Computed values

DFT (r2SCAN) predicts that Ni substituting for Co in Rh7Co in Fm-3m (1 in 4) (remark: not the ground state) has a lattice parameter along the a axis of 7.558 Å, an average bond length at the dopant site (12 nearest neighbors) of 2.675 Å and a volumetric strain based on volume per atom of -0.126 %.
evGW0@r2SCAN predicts that zinc blende InP in F-43m has a theoretical minimum direct band gap of 1.409 eV. Measurements on it find a band gap of 1.42 eV.
mBEEF gives Sn_Bi in rhombohedral Pd3AuBi2Sb6 in R-3 (1 of 8 replaced) (remark: doubtful: it includes the strain energy of another functional's geometry) a substitution energy of -0.15 eV.
hybrid DFT (HSE06) gives Au_Zn in hexagonal Nb4ZnC2P in P-6m2 (1 of 4 replaced) a D(E) averaged from about 0.4 eV below to about 0.4 eV above EF of 0.242 states/eV per atom.
DFT-PBEsol gives the (110) surface of Ti5Co3Al2 in P4/mmm (8.1 Å film) a mean NN distance of 2.520 Å, a film thickness (nucleus to nucleus) of 6.446 Å and a shortest interatomic distance d_min of 2.315 Å.
hybrid DFT (HSE06) predicts that Y_Sm in orthorhombic SmSeO3Cl in Pnma (1 of 4 replaced) (remark: doubtful) has a theoretical widest gap in the density of states around EF of 3.767 eV.
DSH gives Ir_Ta in B-Ta2O5 in C2/c (1 of 8 replaced) (remark: doubtful: the result may have an error that comes from the set-up or the analysis) a largest atomic spin magnetic moment of 0.845 μB.
DFT (r2SCAN) predicts that the (100) surface of PdPb2 in I4/mcm (10.3 Å film) has a work function Φ of 3.95 eV.
r2SCAN+SOC predicts that MgAuZn2 in I4/mmm has a D(E) averaged from about 0.4 eV below to about 0.4 eV above EF of 0.217 states/eV per atom.
DFT-PBEsol gives rhombohedral WCo4NiSi9 in R3m a D(E) averaged from about 0.4 eV below to about 0.4 eV above EF of 0.326 states/eV per atom.
DFT (r2SCAN) predicts that O_C (site 3 of 3) in rhombohedral Zr2Ta3C5 in R-3m (doped with 20% oxygen) (remark: doubtful) has a c lattice constant of 39.73 Å.
vdW-DF3-opt2 gives a monoclinic Ca2NbN3(100) slab in C2/c (film 9.2 angstroms in thickness) an E_vac − E_VBM of 4.75 eV.